Computed values

Q: What does HSE06 on r²SCAN geometries give for an O atom (neighbours Ga at 1.92 Å (which has 3 O), Zn at 1.95 Å (4 O), Zn at 2.09 Å (4 O), Zn at 2.11 Å (4 O); 2.79 Å from the defect) at an O vacancy (charge +1; the missing O was bonded to 1 In, 2 Ga and 1 Zn; nearest metals Ga at 1.7 Å, Zn at 2.2 Å, In at 2.6 Å, Ga at 2.8 Å and Ga at 3.1 Å) in amorphous In-Ga-Zn-O (In:Ga:Zn = 1:3:6) (remark: a learned potential made the glass; this form is never the stable one in HSE06)?
A: The s contribution to the local spin moment in the PAW sphere is 0.010 electrons and the p contribution to the atom's net spin in its projector augmented-wave (PAW) sphere is 0.054 electrons.

Task: estimate the r²SCAN result for an O atom (neighbours Ga at 1.82 Å (which has 4 O), Ga at 1.87 Å (3 O), In at 2.24 Å (6 O); 3.09 Å from the defect) at an O vacancy (charge +1; the missing O was bonded to 2 Ga and 1 Zn; nearest metals Zn at 1.8 Å, Ga at 1.8 Å, Ga at 2.8 Å, Ga at 3.7 Å and In at 3.9 Å) in reduced-density amorphous InGaZnO4 (ρ = 5.24 g cm⁻³) (remark: a learned potential made the glass; this form is never the stable one in HSE06).
Answer: s contribution to the local spin moment in the PAW sphere 0.005 electrons and p contribution to the atom's net spin in its projector augmented-wave (PAW) sphere 0.055 electrons

Q: What does r²SCAN give for an O atom (neighbours Zn at 1.89 Å (which has 3 O), Zn at 1.91 Å (4 O), Zn at 2.06 Å (4 O), Zn at 2.21 Å (5 O); 5.06 Å from the defect) at an O vacancy (charge +1; the missing O was bonded to 3 In and 1 Zn; nearest metals In at 2.3 Å, In at 2.4 Å, Zn at 2.5 Å, In at 2.8 Å and Ga at 3.0 Å) in amorphous In-Ga-Zn-O (In:Ga:Zn = 2:1:3) (remark: a learned potential made the glass; this form is never the stable one in HSE06)?
A: The s contribution to the local spin moment in the PAW sphere is 0.003 electrons and the p contribution to the atom's net spin in its projector augmented-wave (PAW) sphere is 0.063 electrons.

Task: estimate the HSE06 on r²SCAN geometries result for a Zn atom (neighbours O at 1.95, 1.98, 2.04 and 2.05 Å; nearest metal Zn at 2.91 Å; 2.74 Å from the defect) at interstitial H (charge 0; as H on metal; nearest metals Zn at 1.8 Å, Zn at 2.4 Å, Zn at 2.4 Å, Zn at 2.7 Å and Zn at 3.1 Å) in amorphous In-Ga-Zn-O (In:Ga:Zn = 1:1:2) (remark: a learned potential made the glass; this form is never the stable one in HSE06).
Answer: s contribution to the local spin moment in the PAW sphere -0.002 electrons, p contribution to the atom's net spin in its projector augmented-wave (PAW) sphere -0.002 electrons and d contribution to the atomic spin moment inside the PAW sphere 0.000 electrons

Task: estimate the HSE06 on r²SCAN geometries result for an O atom (neighbours In at 2.18 Å (which has 6 O), Zn at 2.18 Å (4 O), Zn at 2.20 Å (5 O), In at 2.31 Å (5 O), In at 2.34 Å (6 O); H at 2.30 Å; 2.3 Å from the defect) at interstitial H (charge 0; as H on metal; nearest metals Zn at 1.7 Å, Zn at 2.2 Å, Zn at 2.6 Å, In at 2.6 Å and Zn at 2.6 Å) in amorphous indium zinc oxide with an atomic In:Zn ratio of 1:5 (remark: a learned potential made the glass; this form is never the stable one in HSE06).
Answer: s contribution to the local spin moment in the PAW sphere 0.007 electrons and p contribution to the atom's net spin in its projector augmented-wave (PAW) sphere 0.119 electrons

Q: What does HSE06 on r²SCAN geometries give for an H atom (neighbours Zn at 1.73 Å (which has 4 O), Zn at 1.79 Å (4 O); nearest O at 2.27 and 2.48 Å) with the most spin in its sphere at interstitial H (charge 0; as H on metal; nearest metals Zn at 1.7 Å, Zn at 1.8 Å, Zn at 2.4 Å, Zn at 2.7 Å and Zn at 3.4 Å) in amorphous gallium zinc oxide with an atomic Ga:Zn ratio of 1:5 (remark: a learned potential made the glass; the structure isn't a minimum in HSE06; this form is never the stable one in HSE06)?
A: The s contribution to the local spin moment in the PAW sphere is 0.195 electrons.

Q: What does LAK on r²SCAN geometries give for a Zn atom (neighbours O at 1.96, 1.97, 1.99 and 2.01 Å; nearest metal Zn at 2.86 Å; 5.09 Å from the defect) at an O vacancy (charge +1; the missing O was bonded to 1 Ga and 3 Zn; nearest metals Ga at 1.9 Å, Zn at 2.5 Å, Zn at 2.6 Å, Zn at 2.7 Å and Ga at 3.6 Å) in amorphous gallium zinc oxide with an atomic Ga:Zn ratio of 1:1 (remark: a learned potential made the glass; this form is never the stable one in HSE06)?
A: The s contribution to the local spin moment in the PAW sphere is 0.002 electrons, the p contribution to the atom's net spin in its projector augmented-wave (PAW) sphere is 0.002 electrons and the d contribution to the atomic spin moment inside the PAW sphere is 0.001 electrons.

Task: estimate the LAK on r²SCAN geometries result for a Ga atom (neighbours O at 1.88, 1.94, 2.08 and 2.31 Å; nearest metal Ga at 2.99 Å; 1.89 Å from the defect) with the most spin in its sphere at an O vacancy (charge +1; the missing O was bonded to 3 Ga; nearest metals Ga at 1.9 Å, Ga at 2.3 Å, Ga at 2.9 Å, Ga at 3.2 Å and Ga at 3.5 Å) in a-Ga2O3 (remark: a learned potential made the glass; this form is never the stable one in HSE06).
Answer: s contribution to the local spin moment in the PAW sphere 0.207 electrons, p contribution to the atom's net spin in its projector augmented-wave (PAW) sphere 0.121 electrons and d contribution to the atomic spin moment inside the PAW sphere -0.002 electrons

Task: estimate the LAK on r²SCAN geometries result for an In atom (neighbours O at 2.08, 2.08, 2.17, 2.22 and 2.29 Å; H at 2.38 Å; nearest metal Ga at 3.06 Å; 2.38 Å from the defect) at an O vacancy holding two H (charge +1; as H2; the missing O was bonded to 1 In and 2 Ga; nearest metals Ga at 1.9 Å, Ga at 2.2 Å, In at 2.4 Å, Ga at 3.3 Å and Ga at 3.6 Å) in amorphous indium gallium oxide with an atomic In:Ga ratio of 1:5 (remark: a learned potential made the glass; this form is never the stable one in HSE06).
Answer: s contribution to the local spin moment in the PAW sphere 0.006 electrons, p contribution to the atom's net spin in its projector augmented-wave (PAW) sphere 0.009 electrons and d contribution to the atomic spin moment inside the PAW sphere 0.005 electrons

Task: estimate the LAK on r²SCAN geometries result for an In atom (neighbours O at 2.13, 2.16, 2.16 and 2.26 Å; H at 2.32 Å; nearest metal In at 3.20 Å; 2.0 Å from the defect) at an O vacancy holding one H (charge 0; as H on metal; the missing O was bonded to 3 In; nearest metals In at 2.0 Å, In at 2.3 Å, In at 2.5 Å, In at 3.0 Å and In at 3.5 Å) in amorphous In-Ga-Zn oxide (In:Ga:Zn = 3:2:1) (remark: a learned potential made the glass; it may ionize in a larger cell; this form is never the stable one in HSE06).
Answer: s contribution to the local spin moment in the PAW sphere 0.054 electrons, p contribution to the atom's net spin in its projector augmented-wave (PAW) sphere 0.031 electrons and d contribution to the atomic spin moment inside the PAW sphere 0.004 electrons

Task: estimate the LAK on r²SCAN geometries result for a Ga atom (neighbours O at 1.86, 1.87 and 1.91 Å; H at 2.18 Å; nearest metal Ga at 3.07 Å; 1.7 Å from the defect) with the most spin in its sphere at an O vacancy holding one H (charge 0; as H on metal; the missing O was bonded to 3 Ga; nearest metals Ga at 1.7 Å, Ga at 1.8 Å, Ga at 2.0 Å, Ga at 3.2 Å and Ga at 3.5 Å) in amorphous gallium zinc oxide with an atomic Ga:Zn ratio of 5:1 (remark: a learned potential made the glass; this form is never the stable one in HSE06).
Answer: s contribution to the local spin moment in the PAW sphere 0.120 electrons, p contribution to the atom's net spin in its projector augmented-wave (PAW) sphere 0.089 electrons and d contribution to the atomic spin moment inside the PAW sphere 0.005 electrons

Task: estimate the LAK on r²SCAN geometries result for an H atom (neighbours Ga at 1.65 Å (which has 3 O), Ga at 1.88 Å (3 O); nearest O at 2.63 and 2.76 Å) at an O vacancy holding one H (charge 0; as H on metal; the missing O was bonded to 2 Ga and 1 Zn; nearest metals Ga at 1.7 Å, Ga at 2.0 Å, Zn at 2.2 Å, Ga at 3.3 Å and Ga at 3.3 Å) in amorphous In-Ga-Zn-O (In:Ga:Zn = 1:4:1) (remark: a learned potential made the glass; it may ionize in a larger cell; this form is never the stable one in HSE06).
Answer: s contribution to the local spin moment in the PAW sphere 0.019 electrons